Computed values

Formula & Symmetry & Case & Theory & Remark & Surface energy γ [J m⁻²] \\
\hline
Fe₄MnZnO₈ (3 1 0) & F-43m & - & DFT-r2SCAN & - & 1.32 \\
Mo₃RbTe₃ (21-30) & P6₃/m & - & r2SCAN+rVV10 & - & 0.33 \\
SrPt2InGe & P4/nmm & (201) surface & DFT-r2SCAN & - & 0.89 \\
ZnMgY (11-21) & P-62m & - & DFT-r2SCAN & - & 1.13 \\
Zr₄HfN (10-11) & P6₃/mmc & - & DFT-r2SCAN & - & 1.89 \\
CoBaO₂ (1 1 1) & Cmcm & - & DFT-r2SCAN & - & 0.81 \\
K2Ti4O9 & C2/m & (001) surface & DFT-r2SCAN & - & 0.57 \\
WFe₂O₆ (1 1 0) & P4₂/mnm & - & r2SCAN+U+rVV10 & - & 0.96 \\
InCu₂BS₄ (0 0 1) & I-42m & - & DFT-r2SCAN & - & 0.54 \\
In₄As₃S (1 1 4) & I-42m & - & r2SCAN+rVV10 & - & 0.48 \\
YBiO3 & R3c & (11-20) surface & DFT-r2SCAN & perhaps lowered by a distortion & 0.88 \\
Bi₁₅SbO₂₄ (1 0 -1) & P1 & - & DFT-r2SCAN & - & 0.21 \\